Computed values

Crystal	Symmetry	System	Theory	Remark	Surface energy [J/m²]
NaIn2Ga	P4/mmm, No. 123	(210) facet	r2SCAN+rVV10	-	0.50
Sr2GaGeP	P21/m	(10-1) surface	DFT-r2SCAN	-	0.59
SnB4O7	Pmn2_1, No. 31	(110) facet	DFT-r2SCAN	-	0.74
In2TeSe	R3m	(01-18) surface	DFT-r2SCAN	may be polar	0.32
YCuSi2	Cmcm, No. 63	(131) facet	DFT-r2SCAN	-	0.99
LiMg8Au6	R-3, No. 148	(0001) facet	DFT-r2SCAN	-	0.87
Ta5SeS	I4mm, No. 107	(001) facet	r2SCAN+rVV10	-	0.32
CrN2	P6_3/mmc, No. 194	(10-14) facet, spin-restricted	DFT-r2SCAN	-	2.81
Li2InAlTe4	I-4, No. 82	(100) facet	DFT-r2SCAN	-	0.46
TlFe2Cl6	P-31m	(10-11) surface	DFT-r2SCAN	-	0.10
HoBiS3	Pnma, No. 62	(100) facet	DFT-r2SCAN	-	0.29
Fe8Si	I4/mmm, No. 139	(332) facet	DFT-r2SCAN	-	2.32
CdSnAsP	Cc, No. 9	(20-1) facet	DFT-r2SCAN	-	0.63
CuAuS	Cmcm	(110) surface	DFT-r2SCAN	perhaps lowered by a distortion	0.24
NiTiO3	R3c	(01-15) surface	r2SCAN+U	-	1.59
Ba4P2O	Cmce, No. 64	(001) facet	DFT-r2SCAN	-	0.51
Pt3AuBi8	R-3, No. 148	(2-1-13) facet	DFT-r2SCAN	-	0.61
orthorhombic SrBi2Ta2O9	Cmc2_1, No. 36	(311) facet	DFT-r2SCAN	-	1.01
Tc3Co4Ge	I4/mmm, No. 139	(101) facet	DFT-r2SCAN	-	2.48
Ba3(BO3)P	P6_3/mmc, No. 194	(10-12) facet	r2SCAN+rVV10	may be polar	1.06
PdTiF6	R-3	(0001) surface	DFT-r2SCAN	-	0.50
ScSe5	Cmcm, No. 63	(010) facet	r2SCAN+D4	-	0.13
Sc4Hf3O12	P-1, No. 2	(2-10) facet	DFT-r2SCAN	-	1.24
BaO3	Aea2, No. 41	(111) facet	r2SCAN+rVV10	may be polar	0.87